amorphous InGaZnO₄ with a low mass density of 5.24 g cm⁻³, O atom (bonded to 2 In, 1 Ga and 1 Zn; 2.63 Å from the defect) at an O vacancy holding one H (charge +1; as H on metal; the missing O was bonded to 2 In and 2 Zn; nearest metals In at 2.0 Å, Zn at 2.2 Å, In at 2.2 Å, Zn at 2.3 Å and Ga at 3.4 Å) / HSE06 on r2SCAN geometries (remark: such values missed their lab check; a learned potential made the glass) / quadrupole coupling C_Q of ¹⁷O: 2.39 MHz